Within r2SCAN+rVV10 with HSE06 band edges, Fm-3m KI(100) on Pm-3m K3AuO(110) is found to have a valence band step from the substrate to the film of -2.11 eV and a conduction band step from the substrate to the film of 1.20 eV.
Within r2SCAN+rVV10 with HSE06 band edges, a tetragonal ZrO2 (001)/rhombohedral CdCN2 (01-12) stack, coincidence cell 2 is found to have a valence band step from the substrate to the film of -2.12 eV and a conduction band step from the substrate to the film of -0.0286 eV.
R-3 ZnPdF6(0001) on P-3m1 ZrS2(0001) was studied in r2SCAN+rVV10 with HSE06 band edges, where its valence band step from the substrate to the film equals -3.11 eV and its conduction band step from the substrate to the film equals -0.880 eV.
a 1:2 ordered perovskite Ba3MgNb2O9 (0001)/cubic ZnGa2O4 (111) stack was studied in r2SCAN+rVV10 with HSE06 band edges, where its valence band step from the substrate to the film equals -0.274 eV and its conduction band step from the substrate to the film equals -0.435 eV.
Within r2SCAN+rVV10 with HSE06 band edges, an orthorhombic PdS2 (001)/orthorhombic BaNb2O6 (021) stack is found to have a valence band step from the substrate to the film of 2.07 eV and a conduction band step from the substrate to the film of -1.36 eV.
a hexagonal AlN (10-10)/monoclinic LuNbO4 (110) stack was studied in r2SCAN+rVV10 with HSE06 band edges, where its valence band step from the substrate to the film equals 1.30 eV and its conduction band step from the substrate to the film equals 1.74 eV.
a tetragonal CdSnP2 (101)/tetragonal CdGeAs2 (101) stack, coincidence cell 2 was studied in r2SCAN+rVV10 with HSE06 band edges, where its valence band step from the substrate to the film equals -0.468 eV and its conduction band step from the substrate to the film equals 0.277 eV.
Within r2SCAN+rVV10 with HSE06 band edges, a cubic CaS (100)/tetragonal BaTiO3 (100) stack, coincidence cell 2 is found to have a valence band step from the substrate to the film of 1.65 eV and a conduction band step from the substrate to the film of 1.77 eV.
P2/c ZnWO4(110) on I-42d AgAlTe2(110) was studied in r2SCAN+rVV10 with HSE06 band edges, where its valence band step from the substrate to the film equals -3.90 eV and its conduction band step from the substrate to the film equals -1.52 eV.
Within r2SCAN+rVV10 with HSE06 band edges, Ibam Ba2ZnSb2(011) on Pbam Ca2SnO4(010) is found to have a valence band step from the substrate to the film of 3.24 eV and a conduction band step from the substrate to the film of -0.620 eV.
Within r2SCAN+rVV10 with HSE06 band edges, an orthorhombic SrHfO3 (010)/hexagonal CuAlO2 (10-10) stack is found to have a valence band step from the substrate to the film of -1.43 eV and a conduction band step from the substrate to the film of 0.813 eV.
Within r2SCAN+rVV10 with HSE06 band edges, a spinel Mg2GeO4 (110)/cubic MgAl2O4 (110) stack is found to have a valence band step from the substrate to the film of -0.319 eV and a conduction band step from the substrate to the film of -2.34 eV.